Calculations on an ultrathin sheet of Ge2BiSb3Te8 (+1.5% in-plane biaxial strain) with PW91 (remark: doubtful) yield an electron affinity of 4.52 eV.
Calculations on a sheet of CrPS4 with PBEsol yield an electron affinity of 5.03 eV.
With LDA, we obtain for a sheet of SnSb2Se2Te2 (remark: doubtful) an electron affinity of 4.72 eV.
With LAK, we obtain for an ultrathin sheet of InGaSe2 (remark: doubtful) an electron affinity of 3.66 eV.
With PBE, we obtain for an ultrathin sheet of WSSe (+2.4% in-plane biaxial strain) (remark: doubtful) an electron affinity of 4.35 eV.
With PBEsol, we obtain for an ultrathin sheet of In4Se3S (remark: doubtful) an electron affinity of 4.58 eV.
Calculations on an ultrathin sheet of Bi2Se3 (bismuth selenide) with PBEsol+D3(BJ) yield an electron affinity of 4.97 eV.
Calculations on an ultrathin sheet of WMoS4 (uniaxially strained in-plane by +1.5%, normal to a shortest lattice vector) with PBE yield an electron affinity of 4.08 eV.